DFT results

According to r²SCAN, Co3ZnIn2 (space group P4/mmm, no. 123) has an average Bader volume per Co atom of 13.5 Å^3, an average Bader volume per Zn atom of 12.5 Å^3 and an average Bader volume per In atom of 16.3 Å^3.

According to r²SCAN, BaMg9Au3 (space group C2/m, no. 12) has a Ba 5p orbital occupancy per atom of 6.0, an occupied Ba 5p band centre relative to EF of -13.65 eV, an Au 5d orbital occupancy per atom of 9.8 and an occupied Au 5d band centre relative to EF of -4.96 eV.

At the r²SCAN+rVV10 level, ZrBr2 (space group P-1, no. 2) shows an elastic stiffness constant C45 of 1.8 GPa, an elastic stiffness constant C46 of -0.6 GPa and an elastic stiffness constant C56 of -1.2 GPa.

According to r²SCAN, Zr6PdBi2 (space group P-62m, no. 189) has a N(EF) including spin-orbit coupling of 0.65 per eV per atom.

According to r²SCAN+U+rVV10, Cs2FeSnBr6 (space group Immm, no. 71) has a net magnetic moment μ of 0.0 Bohr magnetons per atom.

At the r²SCAN level, Ni4Cu2Si7 (space group C2/m, no. 12) shows a K0 of 163 GPa.

According to r²SCAN, Pd2AgZn (space group P4/mmm, no. 123) has a formation energy from the elements of -0.4 eV per atom.

According to r²SCAN, Ni5SbP (space group P4/mmm, no. 123) has a resistivity–mean free path product along the worst axis of 12.0 ×10⁻¹⁶ Ω m² and a spin polarisation of the current of 13 %.